{"compound": "free pair of neutral vanadium and osmium atoms", "system": "lowest electronic state identified", "method": "scalar-relativistic r2SCAN", "highest occupied molecular orbital energy at a separation of 0.3 Å [eV]": -5.12, "highest occupied molecular orbital energy at a separation of 0.35 Å [eV]": -5.44, "highest occupied molecular orbital energy at a separation of 0.4 Å [eV]": -4.77, "highest occupied molecular orbital energy at a separation of 0.45 Å [eV]": -2.76, "highest occupied molecular orbital energy at a separation of 0.5 Å [eV]": -3.07, "highest occupied molecular orbital energy at a separation of 0.6 Å [eV]": -2.45}
{"compound": "free pair of neutral beryllium and krypton atoms", "system": "lowest electronic state identified", "method": "scalar-relativistic r2SCAN", "highest occupied molecular orbital energy at a separation of 0.35 Å [eV]": -3.01, "highest occupied molecular orbital energy at a separation of 0.4 Å [eV]": -2.59, "highest occupied molecular orbital energy at a separation of 0.45 Å [eV]": -2.48, "highest occupied molecular orbital energy at a separation of 0.5 Å [eV]": -2.47, "highest occupied molecular orbital energy at a separation of 0.6 Å [eV]": -2.40, "highest occupied molecular orbital energy at a separation of 0.7 Å [eV]": -3.20}
{"compound": "free pair of neutral sodium and rubidium atoms", "system": "lowest electronic state identified", "method": "scalar-relativistic r2SCAN", "highest occupied molecular orbital energy at a separation of 1.8 Å [eV]": -3.14, "highest occupied molecular orbital energy at a separation of 2 Å [eV]": -3.09, "highest occupied molecular orbital energy at a separation of 2.2 Å [eV]": -3.05, "highest occupied molecular orbital energy at a separation of 2.4 Å [eV]": -3.00, "highest occupied molecular orbital energy at a separation of 2.6 Å [eV]": -2.95, "highest occupied molecular orbital energy at a separation of 2.8 Å [eV]": -2.89}
{"compound": "an isolated pair of neutral Sb and Tl atoms", "system": "lowest electronic state found", "method": "scalar-relativistic r2SCAN", "highest occupied molecular orbital energy at a separation of 1.5 Å [eV]": -6.04, "highest occupied molecular orbital energy at a separation of 1.6 Å [eV]": -5.87, "highest occupied molecular orbital energy at a separation of 1.8 Å [eV]": -5.60, "highest occupied molecular orbital energy at a separation of 2 Å [eV]": -5.35, "highest occupied molecular orbital energy at a separation of 2.2 Å [eV]": -5.04, "highest occupied molecular orbital energy at a separation of 2.4 Å [eV]": -4.76}